DFT results

[LDA] rhombohedral Mg₂Cd₃SSe₄ (R3m, no. 160): calculated minimum direct energy gap = 0.813 eV
[rMS-RPBEl] Hf2Se3Te (P3m1), neutral Se vacancy (site 4 of 6), 36-atom cell, from the pure elements (remark: doubtful: it includes the strain energy of another functional's geometry): defect formation enthalpy ΔH_f = 3.4 eV